tetragonal Sr2WO4 in I4/mmm, no. 139 was studied in DFT-PBEsol, where its lowest optical-branch frequency at the BZ center (negative for an imaginary mode) equals 97.73 1/cm.
Within MACE-MPA-0 (machine-learned potential), rhombohedral Mg2YTaO6 in R3, no. 146 is found to have a lowest optical-branch frequency at the BZ center (negative for an imaginary mode) of 152.0 1/cm.
tetragonal Zr2WAl2 in P4/mbm, no. 127 was studied in PET-MAD-S 1.6 (machine-learned potential), where its lowest optical-branch frequency at the BZ center (negative for an imaginary mode) equals 70.42 1/cm.
monoclinic K2PbHfSe4 in P2/m, no. 10 was studied in PET-OMat-S (machine-learned potential), where its lowest optical-branch frequency at the BZ center (negative for an imaginary mode) equals 23.36 1/cm.
Within AM05, tetragonal Li8Zn in I4/mmm, no. 139 is found to have a lowest optical-branch frequency at the BZ center (negative for an imaginary mode) of 123.7 1/cm.
Within DFT (LDA), cubic TaCoSi in F-43m, no. 216 is found to have a lowest optical-branch frequency at the BZ center (negative for an imaginary mode) of 275.6 1/cm.
monoclinic C4H3OsO4P in Cc, no. 9 was studied in rVV10, where its lowest optical-branch frequency at the BZ center (negative for an imaginary mode) equals 40.87 1/cm.
Within MACE-MPA-0 (machine-learned potential), LaCoIr in Imma (at 20 GPa) is found to have a lowest optical-branch frequency at the BZ center (negative for an imaginary mode) of 87.57 1/cm.
hexagonal AgZn5 in P-62m, no. 189 was studied in DFT-HSE06, where its lowest optical-branch frequency at the BZ center (negative for an imaginary mode) equals 97.86 1/cm.
hexagonal Sc2CuGe3 in P-6m2, no. 187 was studied in DFT-PBEsol, where its lowest optical-branch frequency at the BZ center (negative for an imaginary mode) equals 40.97 1/cm.
MoRh8 in I4/mmm was studied in GFN1-xTB (tight binding), where its lowest optical-branch frequency at the BZ center (negative for an imaginary mode) equals 91.48 1/cm.
Within DFT-PBEsol, ZrSi5C6 in P-4m2 is found to have a lowest optical-branch frequency at the BZ center (negative for an imaginary mode) of 76.21 1/cm.
orthorhombic Pd6CoAl2 in Fmmm, no. 69 was studied in MACE-MPA-0 (machine-learned potential) (remark: not the ground state), where its lowest optical-branch frequency at the BZ center (negative for an imaginary mode) equals 93.99 1/cm.
Within DFT-PBEsol, monoclinic AgMgPS2O2 in C2, no. 5 is found to have a lowest optical-branch frequency at the BZ center (negative for an imaginary mode) of 59.47 1/cm.
La2Cu4P3 in I-4m2 was studied in MACE-MPA-0 (machine-learned potential), where its lowest optical-branch frequency at the BZ center (negative for an imaginary mode) equals 50.93 1/cm.
Within DFT-PBEsol, cubic MgErCu2 in Fm-3m, no. 225 (remark: not the ground state) is found to have a lowest optical-branch frequency at the BZ center (negative for an imaginary mode) of 84.49 1/cm.
trigonal Al2BN2As in P3m1, no. 156 was studied in MACE-MPA-0 (machine-learned potential), where its lowest optical-branch frequency at the BZ center (negative for an imaginary mode) equals 44.18 1/cm.
orthorhombic HfPSe in Immm, no. 71 was studied in PET-OMat-S (machine-learned potential), where its lowest optical-branch frequency at the BZ center (negative for an imaginary mode) equals 93.45 1/cm.
Within PET-MAD-S 1.6 (machine-learned potential), monoclinic Hg3Zn2CdSe3Te3 in Cm, no. 8 is found to have a lowest optical-branch frequency at the BZ center (negative for an imaginary mode) of 27.85 1/cm.
Within PET-MAD-S 1.6 (machine-learned potential), TiNbRu3Al3 in Pmm2 is found to have a lowest optical-branch frequency at the BZ center (negative for an imaginary mode) of -35.03 1/cm.
Within LDA+SOC, CsKCa2Sb2 in P4mm is found to have a lowest optical-branch frequency at the BZ center (negative for an imaginary mode) of 48.21 1/cm.
rhombohedral Ga7P4Sb3 in R3m, no. 160 was studied in PET-OMat-S (machine-learned potential), where its lowest optical-branch frequency at the BZ center (negative for an imaginary mode) equals 29.88 1/cm.
Within SevenNet-0 (machine-learned potential), monoclinic Ag8Sn3 in C2/m, no. 12 is found to have a lowest optical-branch frequency at the BZ center (negative for an imaginary mode) of 29.20 1/cm.
orthorhombic Hf2ZrVN4 in Pmmm, no. 47 was studied in DFT-PBEsol, where its lowest optical-branch frequency at the BZ center (negative for an imaginary mode) equals 119.6 1/cm.
trigonal AgCo4Ni3 in P3m1, no. 156 was studied in PET-OMat-S (machine-learned potential), where its lowest optical-branch frequency at the BZ center (negative for an imaginary mode) equals 47.10 1/cm.
tetragonal BiAsO4 in I41/amd, no. 141 was studied in DFT-PBEsol, where its lowest optical-branch frequency at the BZ center (negative for an imaginary mode) equals 63.34 1/cm, its mean high-frequency relative permittivity equals 4.926, its strong-absorption onset (α = 10 μm⁻¹) equals 3.342 eV, its spectral reflectance at 589 nm equals 17.20 %, its 589 nm refractive index equals 2.417 and its extinction coefficient κ (λ = 589 nm) equals 0.000. Experiment gives BiAsO4 (tetrarooseveltite, scheelite type, I41/a) a refractive index of 2.2 (at 589 nm, mean index).
Within SevenNet-0 (machine-learned potential), orthorhombic Zn5CuSiO8 in Immm, no. 71 is found to have a lowest optical-branch frequency at the BZ center (negative for an imaginary mode) of 27.03 1/cm.
trigonal YAuTe2 in P-3m1, no. 164 was studied in AM05+U, where its lowest optical-branch frequency at the BZ center (negative for an imaginary mode) equals 37.52 1/cm.
monoclinic C4H7I2NS2 in Cc, no. 9 was studied in r2SCAN+D3(BJ), where its lowest optical-branch frequency at the BZ center (negative for an imaginary mode) equals 31.70 1/cm.
Within DFT-HSE06, orthorhombic Ta4IrZn3 in Pmmm, no. 47 is found to have a lowest optical-branch frequency at the BZ center (negative for an imaginary mode) of 87.76 1/cm.
orthorhombic CoNiCu3 in Imm2, no. 44 was studied in SevenNet-l3i5 (machine-learned potential), where its lowest optical-branch frequency at the BZ center (negative for an imaginary mode) equals 91.98 1/cm.
Within DFT (LDA), TaCrIrNi in Pmmm is found to have a lowest optical-branch frequency at the BZ center (negative for an imaginary mode) of 133.3 1/cm.